With HSE06, we obtain for a magnesium–tantalum defect pair (Mg_Hf–Ta_Hf) in monoclinic HfO2 [P21/c] (charge 0, spin 1/2, about C1 symmetry, nucleus: O with 3 Hf at 2.04 to 2.18 Å, 2.73 Å from the atom with the most spin) (remark: this charge is never the stable one) a principal ¹⁷O hyperfine value (smallest in size) of -1.80 MHz, a principal ¹⁷O hyperfine value (middle in size) of -2.17 MHz, a principal ¹⁷O hyperfine value (largest in size) of -24.9 MHz and a core-polarization part of the isotropic ¹⁷O hyperfine coupling of 6.30 MHz.
With HSE06, we obtain for an iron–silicon defect pair (Fe_Ga–Si_Ga) in β-Ga2O3 [C2/m] (charge +1, spin 5/2, on the Ga site with 4 O at a mean 1.84 Å and the Ga site with 6 O at a mean 2.00 Å, about Cs symmetry, nucleus: O with 3 Ga at 1.87 to 2.09 Å and 1 Fe at 2.12 Å, 2.12 Å from the atom with the most spin, mean of 2 alike) a principal ¹⁷O hyperfine value (smallest in size) of -6.82 MHz, a principal ¹⁷O hyperfine value (middle in size) of -7.06 MHz, a principal ¹⁷O hyperfine value (largest in size) of -14.5 MHz and a core-polarization part of the isotropic ¹⁷O hyperfine coupling of 1.84 MHz.
With HSE06, we obtain for F on O's site next to interstitial H in θ-Al2O3 [C2/m] (charge +1, spin 1/2, on the O site with 3 Al at a mean 1.83 Å, about C1 symmetry, nucleus: O with 3 Al at 1.77 to 1.87 Å, 2.28 Å from the atom with the most spin) (remark: this charge is never the stable one) a principal ¹⁷O hyperfine value (smallest in size) of -28.1 MHz, a principal ¹⁷O hyperfine value (middle in size) of -28.2 MHz, a principal ¹⁷O hyperfine value (largest in size) of -46.7 MHz and a core-polarization part of the isotropic ¹⁷O hyperfine coupling of 4.30 MHz.
With HSE06, we obtain for Fe on Ge's site in rutile GeO2 [P42/mnm] (charge 0, spin 1, about D2h symmetry, nucleus: O with 1 Fe at 1.88 Å and 2 Ge at 1.89 Å, 1.88 Å from the atom with the most spin, mean of 2 alike) a principal ¹⁷O hyperfine value (smallest in size) of 1.26 MHz, a principal ¹⁷O hyperfine value (middle in size) of -6.37 MHz, a principal ¹⁷O hyperfine value (largest in size) of 8.21 MHz and a core-polarization part of the isotropic ¹⁷O hyperfine coupling of 0.59 MHz.
With HSE06, we obtain for an yttrium–hydrogen defect pair (Y_Hf–H_i) in zircon-type HfSiO4 (charge -1, spin 1/2, about C1 symmetry, nucleus: O with 1 Si at 1.63 Å, 1 Hf at 2.09 Å and 1 Y at 2.41 Å, 1.9 Å from the atom with the most spin) (remark: this charge is never the stable one) a principal ¹⁷O hyperfine value (smallest in size) of -35.0 MHz, a principal ¹⁷O hyperfine value (middle in size) of -35.6 MHz, a principal ¹⁷O hyperfine value (largest in size) of -107 MHz and a core-polarization part of the isotropic ¹⁷O hyperfine coupling of 19.5 MHz.
Calculations on a fluorine–zirconium defect pair (F_O–Zr_Y) in cubic Y2O3 (charge -1, spin 1/2, on the Y site with 6 O at a mean 2.28 Å, about C1 symmetry, nucleus: O with 4 Y at 2.23 to 2.28 Å, 4.06 Å from the atom with the most spin) with HSE06 yield a principal ¹⁷O hyperfine value (smallest in size) of -10.7 MHz, a principal ¹⁷O hyperfine value (middle in size) of -11.1 MHz, a principal ¹⁷O hyperfine value (largest in size) of -20.8 MHz and a core-polarization part of the isotropic ¹⁷O hyperfine coupling of 2.09 MHz.
With HSE06, we obtain for a zirconium–vacancy defect pair (Zr_La–V_O) in hexagonal La2O3 (charge +2, spin 1/2, on the O site with 4 La at a mean 2.39 Å, about C3v symmetry, nucleus: O with 1 Zr at 2.14 Å and 3 La at 2.40 to 2.49 Å, 2.4 Å from the atom with the most spin, mean of 3 alike) a principal ¹⁷O hyperfine value (smallest in size) of -2.75 MHz, a principal ¹⁷O hyperfine value (middle in size) of -2.78 MHz, a principal ¹⁷O hyperfine value (largest in size) of -6.75 MHz and a core-polarization part of the isotropic ¹⁷O hyperfine coupling of 0.50 MHz.
Calculations on an aluminum–sulfur defect pair (Al_Si–S_O) in α-quartz SiO2 [P3221] (charge 0, spin 1/2, about C1 symmetry, nucleus: O with 1 Si at 1.59 Å and 1 Al at 1.69 Å, 3.01 Å from the atom with the most spin) with HSE06 yield a principal ¹⁷O hyperfine value (smallest in size) of 2.04 MHz, a principal ¹⁷O hyperfine value (middle in size) of 2.11 MHz, a principal ¹⁷O hyperfine value (largest in size) of -7.18 MHz and a core-polarization part of the isotropic ¹⁷O hyperfine coupling of 2.35 MHz.
Calculations on Ga on Hf's site next to N on O's site in HfZrO4 [Pc] (polar orthorhombic phase, Hf and Zr in alternate (001) planes, charge +3, spin 1/2, on the O site with 1 Hf and 2 Zr at a mean 2.11 Å, about C1 symmetry, nucleus: O with 1 Ga at 1.88 Å, 2 Zr at 2.17 to 2.27 Å and 1 Hf at 2.25 Å, 2.83 Å from the atom with the most spin) with HSE06 yield a principal ¹⁷O hyperfine value (smallest in size) of -0.23 MHz, a principal ¹⁷O hyperfine value (middle in size) of -0.38 MHz, a principal ¹⁷O hyperfine value (largest in size) of -6.75 MHz and a core-polarization part of the isotropic ¹⁷O hyperfine coupling of 1.56 MHz.
With HSE06, we obtain for a gallium–lithium defect pair (Ga_Mg–Li_Mg) in MgO (charge -1, spin 1/2, about C2v symmetry, nucleus: O with 5 Mg at 2.05 to 2.12 Å and 1 Ga at 2.18 Å, 2.18 Å from the atom with the most spin, mean of 2 alike) (remark: this charge is never the stable one) a principal ¹⁷O hyperfine value (smallest in size) of -111 MHz, a principal ¹⁷O hyperfine value (middle in size) of -111 MHz, a principal ¹⁷O hyperfine value (largest in size) of -143 MHz and a core-polarization part of the isotropic ¹⁷O hyperfine coupling of 6.55 MHz.
With HSE06, we obtain for yttrium on the zirconium site (Y_Zr) in zircon-type ZrSiO4 (charge 0, spin 1/2, about C1 symmetry, nucleus: O with 1 Si at 1.66 Å and 2 Zr at 2.13 to 2.83 Å, with the most spin) (remark: the defect's images may have set the spin's place) a principal ¹⁷O hyperfine value (smallest in size) of 34.9 MHz, a principal ¹⁷O hyperfine value (middle in size) of 35.9 MHz, a principal ¹⁷O hyperfine value (largest in size) of -236 MHz and a core-polarization part of the isotropic ¹⁷O hyperfine coupling of 76.4 MHz.
With HSE06, we obtain for Os on Ti's site in rutile TiO2 [P42/mnm] (charge +1, spin 3/2, about D2h symmetry, nucleus: O with 1 Os at 1.96 Å and 2 Ti at 1.99 to 2.00 Å, 1.96 Å from the atom with the most spin, mean of 2 alike) a principal ¹⁷O hyperfine value (smallest in size) of -0.57 MHz, a principal ¹⁷O hyperfine value (middle in size) of -5.01 MHz, a principal ¹⁷O hyperfine value (largest in size) of 5.26 MHz and a core-polarization part of the isotropic ¹⁷O hyperfine coupling of 3.41 MHz.